Calculated properties

Q: What does ωB97M-V//r2SCAN+rVV10 give for octafluorocyclobutane adsorbed on α-cristobalite SiO2(101) with 2.4 OSiMe3 and 2.4 OH per nm² (coverage 0.61 per nm², intact) (remark: not checked against measurements; distant slab atoms move, so it may depend on the cell's size; one of several forms of this termination)?
A: The adsorption energy E_ads (negative = exothermic) is -0.38 eV.

Q: What does harmonic transition-state theory on RPBE//rev-vdW-DF2 give for the reaction Ru(dmpd)2* → Ru(CH3C(CH)CHC(CH2)CH3)(dmpd)* + H* on Ru(0001) (dmpd: 2,4-dimethylpentadienyl) (remark: the barrier may be too low, as DFT didn't follow the whole path; no saddle, as the path falls straight to the products)?
A: The log10 of the reverse rate coefficient in s⁻¹ per surface site at 300 °C, for unit coverages of the reacting species is -7.7 and the log10 of the reactive uptake coefficient per gas-surface collision at T = 300 °C is -16.5.

Q: What does DD-r2SCAN give for a F interstitial next to an O interstitial in 4H-SiC (lowest-energy structure taken separately for each charge) (remark: not checked against measurements)?
A: The E(1+/1-) - E_VBM is 1.18 eV, the linear pressure coefficient of ε(+1/-1) − E_VBM is 0 meV/GPa and the pressure derivative of the (+1/-1) level depth below the conduction-band minimum is 3 meV/GPa.

Q: What does RPBE give for platinum cluster containing 6 atoms, supported on molybdenum(110) (lowest-lying isomer found, unreacted with the support) (remark: the same calculation in r2SCAN+rVV10 missed its lab check)?
A: The energy gain per atom on clustering of isolated adatoms (positive if clustering is favourable) is 0.09 eV, the reaction energy for cluster(N) → cluster(N−1) + isolated adatom, all adsorbed is 0.15 eV, the formation energy per atom relative to the bulk metal is -0.96 eV, the cohesive energy per atom of the adsorbed cluster, including its bonding to the surface, vs. free atoms (positive = bound) is 5.78 eV, the dissociation energy into adsorbed 4-atom and 2-atom clusters is 0.37 eV and the dissociation energy into adsorbed 3-atom and 3-atom clusters is 0.40 eV.

Q: What does scalar-relativistic MP2 give for the lithium–germanium neutral-atom pair in isolation (lowest-energy state found, with respect to the isolated atoms) (remark: not checked against measurements)?
A: The two-body interaction energy at 1.3 Å separation is 7.141 eV, the two-body interaction energy at 1.4 Å separation is 5.019 eV, the two-body interaction energy at 1.5 Å separation is 3.040 eV, the two-body interaction energy at 1.6 Å separation is 1.550 eV, the two-body interaction energy at 1.8 Å separation is -0.330 eV and the two-body interaction energy at 2 Å separation is -1.256 eV.

Task: estimate the ωB97M-V//ωB97X-D3(BJ) result for the reaction Zn(SH)(g) + e⁻ → Zn⁺(g) + SH(g) + 2e⁻ (remark: not checked against measurements).
Answer: 0 K thermochemical threshold energy 10.64 eV

Task: estimate the r2SCAN+rVV10 on rescaled rev-vdW-DF2 geometries result for a single I-for-Al substitution 4.2 Å under the mixed Al–Ni termination of NiAl(110) (remark: the same calculation in rev-vdW-DF2 missed its lab check on pure metals).
Answer: I_Al defect formation energy with chemical potentials fixed by gas-phase HI minus ½ H2 for I and the elemental solid for Al 5.17 eV

Task: estimate the HSE06-D3//r2SCAN+rVV10 result for MeNH2 adsorbed on Si(100)-(2×1), with one Cl on each dimer atom (molecularly adsorbed at 0.85 per nm²) (remark: not checked against measurements).
Answer: adsorption energy E_ads (negative = exothermic) -0.39 eV

Q: What does binary-encounter-Bethe (BEB) theory on Hartree-Fock orbitals with an ωB97M-V threshold give for gaseous CFClBr (name: bromochlorofluoromethyl radical) (remark: not checked against measurements)?
A: The Maxwellian electron-impact ionization rate coefficient at T_e = 2 eV is 2e-16 m³/s, the Maxwellian electron-impact ionization rate coefficient at T_e = 3 eV is 1.6e-15 m³/s, the Maxwellian electron-impact ionization rate coefficient at T_e = 5 eV is 1.1e-14 m³/s and the Maxwellian electron-impact ionization rate coefficient at T_e = 10 eV is 5.9e-14 m³/s.

Q: What does PBEsol ΔSCF on r2SCAN+rVV10 geometries give for a C atom (bonded to N and 2 C; C-N 1.35 Å, C-C 1.40 to 1.41 Å) of intact adsorbed benzotriazole on hydroxylated monoclinic HfO2(-111), with 2.3 terminal OH and 2.3 bridging OH per nm² (coverage 0.76 per nm²) (remark: not checked against measurements)?
A: The core-level C 1s binding-energy shift (relative to C bonded to N and 2 C in gaseous benzotriazole, 1.36, 1.39 and 1.41 Å from its heavy neighbours) is -0.50 eV.

Task: estimate the HSE06 ΔSCF on r2SCAN geometries result for an O atom (of a hydroxyl; neighbours Ga at 1.91 Å (which has 4 O), Ga at 1.95 Å (4 O); H at 0.993 Å; 0.99 Å from the defect) at interstitial H (charge +1; as a hydroxyl; nearest metals Ga at 2.4 Å, Ga at 2.5 Å, Ga at 2.5 Å, Ga at 2.7 Å and In at 3.2 Å) in amorphous In-Ga-Zn oxide (In:Ga:Zn = 1:3:2) (remark: a learned potential made the glass; without the cell's charged background, about 0.2 eV higher per unit of positive charge).
Answer: oxygen 1s core-level binding energy minus its mean value in the film without defects 1.42 eV

Task: estimate the DFT-HSE06 result for Ir on Ga's site in InGaZnO4 (P2/m) (Ga and Zn ordered in rows, charge +3, spin 1/2, about Cs symmetry, nucleus: O with 1 Ir at 1.79 Å, 1 Ga at 2.10 Å and 1 Zn at 2.22 Å, 1.79 Å from the atom with the most spin, mean of 2 alike).
Answer: p-projected spin magnetization within the atom's PAW sphere 0.121 electrons

Task: estimate the DFT-r2SCAN result for an ordered alloy with C on 1 of 8 Ga sites in GaAs (F-43m) (neutral Ga7CAs8 cell of symmetry F-43m, in tension along [111], other stresses relaxed) (remark: the structure may change to another form before the highest stress; run without spin, though a magnetic state lies lower at the highest stress).
Answer: true stress at 22.5% tensile strain 9.86 GPa

Task: estimate the scalar-relativistic ωB97M-V result for the chromium–cesium neutral-atom pair in isolation (b = 0 trajectory on the lowest electronic state found, as a function of relative translational energy) (remark: not checked against measurements).
Answer: minimum interatomic separation R_min in a collision at 1000 eV 0.618 Å and minimum interatomic separation R_min in a collision at 3000 eV 0.4412 Å

Q: What does r2SCAN + spin-orbit coupling give for In3Pd5 (Pbam) (after r2SCAN structural relaxation, unit cell with c < a < b)?
A: The Fermi velocity averaged over the Fermi surface is 5.57 ×10⁵ m/s.

Q: What does DFT-r2SCAN give for B interstitial at the coincidence-site-lattice interface between Al3Sc(111) and N-terminated TaN(0001) with the WC structure (one solute atom per 0.87 nm², with TaN strained -1.6% and -1.6% to fit a 1:4 surface-cell match at 0° rotation) (remark: not checked against measurements; an idealized interface, with no sites tried inside the TaN)?
A: The energy of the solute at its most stable segregation site minus that at an interstitial site in bulk Al3Sc is 0.14 eV.

Task: estimate the RPBE + dilute-defect thermodynamics with r2SCAN vibrations result for Al on Ru's site paired with interstitial Ru in RuAl (Pm-3m) (lowest such form found) (remark: not checked against measurements; uses lower magnetic states in which it wasn't relaxed).
Answer: log10 of the equilibrium defect concentration per lattice site at 400 °C in the stoichiometric crystal -34.9, log10 of the equilibrium defect concentration per lattice site at 400 °C with 0.2 at.% excess Al -32.5 and log10 of the equilibrium defect concentration per lattice site at 400 °C with 0.2 at.% excess Ru -37.2

Q: What does rev-vdW-DF2 give for the reaction TaH* → Ta* + H* on N-terminated ε-TaN(10-11) (remark: this method puts whole depositions too far uphill)?
A: The ΔE_rxn (species adsorbed separately) is 0.16 eV.

Task: estimate the transition-state theory on rev-vdW-DF2//r2SCAN+rVV10 result for the reaction HfCpCl3 → Hf(C5H5)Cl2* + Cl* (HfCpCl3 = trichloro(cyclopentadienyl)hafnium) at a full inhibitor layer of bis(dimethylamino)dimethylsilane (bound by SiMe2(NMe2)2 → SiC4H12N* + C2H6N*; 1.3 per nm²) on bare W(110) (1.48 nm² cell, gas at 10 Pa) (remark: not checked against measurements; with estimated vibrations).
Answer: log10 of the forward rate constant from the adsorbed state (s⁻¹) at 250 °C -0.6

Task: estimate the DFT-HSE06 result for HfO2:Pb (Pca2₁, 3.12% cation-site substitution, 1.56% of O sites vacant for charge balance) (at zero stress, single quasirandom Hf31PbO63 supercell without domain walls, tensor axes: 1 long axis, 3 along P (P = 0 in fluorite)) (remark: not checked against measurements).
Answer: e33 -1.22 C/m2, e31 -1.88 C/m2, e32 -1.50 C/m2, e15 -0.32 C/m2 and e24 0.51 C/m2

Task: estimate the r2SCAN+rVV10 result for the reaction HF(g) → F(surface) + 1/2 H2(g) on F-adsorbed TiN(100) (θ = 22.4 F/nm², initially adsorbate-free surface) (lateral cell area of 0.71 nm²) (remark: not checked against measurements; a rebuilt layer, which a real surface needn't reach; the slab may be too thin).
Answer: ΔE_r averaged over coverage from 0 to this value -1.20 eV

Task: estimate the r2SCAN ΔSCF result for a Ga atom (neighbours O at 1.88, 1.94, 1.94, 1.97 and 1.98 Å; nearest metal In at 3.01 Å; 3.2 Å from the defect) at interstitial H (charge +1; as a hydroxyl; nearest metals Ga at 2.3 Å, In at 2.5 Å, Ga at 2.7 Å, Ga at 2.8 Å and In at 3.1 Å) in amorphous In-Ga oxide (In:Ga = 1:2) (remark: not checked against measurements; a learned potential made the glass; without the cell's charged background, about 0.2 eV higher per unit of positive charge).
Answer: gallium 2p core-level binding energy minus its mean value in the film without defects -0.12 eV

Q: What does DFT-HSE06 give for N on O's site in amorphous In-Ga-Zn oxide (In:Ga:Zn = 1:4:1) (at an O site originally bonded to Ga at 1.81 Å, Ga at 1.91 Å, In at 2.12 Å) (remark: a learned potential made the glass; not checked against measurements, and a related check on crystals missed; a single hole may be bound too weakly; one site in one model)?
A: The correlation energy U including structural relaxation is -0.25 eV.

Task: estimate the DFT-HSE06 result for Ge on Mo's site in 3R-MoS2 (R3m).
Answer: zero-phonon line (ZPL) for electron capture at q = -1 0.70 eV, relaxation energy for electron capture in charge state -1 0.05 eV, emission peak energy for radiative electron capture in charge state -1 0.65 eV and emission FWHM at 300 K for electron capture in charge state -1 0.12 eV